Computed values

At the DFT-PBEsol level, Ba$_{4}$SnGe$_{3}$O$_{12}$ (#1) (-2% equibiaxial strain in (001)) shows a mean in-plane stress, positive in tension of -2.282 GPa.
According to rigid-ion Morse (force field), magnesium metasilicate (MgSiO$_{3}$) (#14) (+3% (100) biaxial strain, out-of-plane dimension fixed) (remark: doubtful) has a mean in-plane stress, positive in tension of 4.178 GPa.
According to DFT-PBEsol, BaSbH (#1) (+1.5% equibiaxial strain in (010)) has a mean in-plane stress, positive in tension of 0.670 GPa.
At the DFT-PBEsol level, dithallium telluride (Tl$_{2}$Te) (#164) (+4.5% (0001) biaxial strain, out-of-plane dimension fixed) (remark: doubtful: it relaxed to a cell whose proportions differ from the given one's by over 8%) shows a mean in-plane stress, positive in tension of 2.182 GPa.
At the DFT (r2SCAN) level, In$_{6}$N$_{4}$PAs (#156) (+1% equibiaxial strain in (0001)) shows a mean in-plane stress, positive in tension of 1.549 GPa.
According to DFT-PBEsol, NiCo$_{2}$HfO$_{6}$ (#146) (+2.4% equibiaxial strain in (0001)) has a mean in-plane stress, positive in tension of 7.082 GPa.
At the DFT (r2SCAN) level, inverse Heusler Fe$_{2}$CoSi (+3% (001) biaxial strain, out-of-plane dimension fixed) shows a mean in-plane stress, positive in tension of 11.31 GPa.
According to DFT-PBEsol, arsenopyrite-type iridium dinitride (-2.25% equibiaxial strain in (100)) has a mean in-plane stress, positive in tension of -23.95 GPa.
According to DFT-PBEsol, HgAsSb (#156) (+1% equibiaxial strain in (0001)) has a mean in-plane stress, positive in tension of 0.716 GPa.
At the DFT-PBEsol level, FePt$_{3}$ (#139) (+0.75% equibiaxial strain in (001)) shows a mean in-plane stress, positive in tension of 2.143 GPa.
According to DFT-PBEsol, Zn$_{2}$GaAl (#12) (+2.4% equibiaxial strain in (001)) has a mean in-plane stress, positive in tension of 1.132 GPa.
At the DFT-PBEsol level, GaSc$_{2}$N$_{3}$ (#63) (+3% (100) biaxial strain, out-of-plane dimension fixed) shows a mean in-plane stress, positive in tension of 10.38 GPa.
At the DFT-PBEsol level, CrIr7 (Fm-3m) (-1.5% biaxial strain in the (111) plane) shows a mean in-plane stress, positive in tension of -13.48 GPa.
At the DFT-PBEsol level, SrCu$_{2}$O$_{2}$ (#141) (+1.5% equibiaxial strain in (100)) (remark: doubtful) shows a mean in-plane stress, positive in tension of 2.580 GPa.
According to DFT (LDA), FePt$_{2}$Zn (#123) (+2.4% equibiaxial strain in (001)) has a mean in-plane stress, positive in tension of 5.750 GPa.
At the hybrid DFT (HSE06) level, RbYbSe$_{2}$ (#166) (+1% equibiaxial strain in (0001)) (remark: doubtful: two programs disagree under PBEsol) shows a mean in-plane stress, positive in tension of 0.842 GPa.
According to DFT (r2SCAN), Mg2TiO4 (Imma) (-2.4% biaxial strain in the (010) plane, other dimensions held) has a mean in-plane stress, positive in tension of -9.550 GPa.
According to EAM (force field), MgPd$_{3}$Cu$_{2}$ (#164) (+4.5% equibiaxial strain in (10$\bar{1}$0)) has a mean in-plane stress, positive in tension of 3.377 GPa.
According to DFT (r2SCAN), SrPd$_{4}$O$_{8}$ (#166) (+3% equibiaxial strain in (0001)) has a mean in-plane stress, positive in tension of 6.187 GPa.
According to DFT (r2SCAN), Cr4Fe2AlGa (Pmmn) (-3% biaxial strain in the (010) plane) has a mean in-plane stress, positive in tension of -17.11 GPa and a density of states within about 0.4 eV of the Fermi level of 0.675 states/eV per atom.
According to DFT-PBEsol, In$_{3}$Al$_{2}$PSb$_{4}$ (#5) (+3% (001) biaxial strain, out-of-plane dimension fixed) has a mean in-plane stress, positive in tension of 3.194 GPa.
At the DFT (r2SCAN) level, Ti$_{4}$O$_{5}$ (#87) (-2% equibiaxial strain in (001)) shows a mean in-plane stress, positive in tension of -11.19 GPa.
According to DFT (r2SCAN), platinum monosulfide (PtS) (#84) (+2% (100) biaxial strain, out-of-plane dimension fixed) has a mean in-plane stress, positive in tension of 6.518 GPa.
According to CHGNet 0.3.0+D3(BJ) (machine-learned potential), p-chloranil (C$_{6}$Cl$_{4}$O$_{2}$) (+4.5% equibiaxial strain in (001)) (remark: doubtful: it relaxed to a cell whose proportions differ from the given one's by over 8%) has a mean in-plane stress, positive in tension of 0.285 GPa.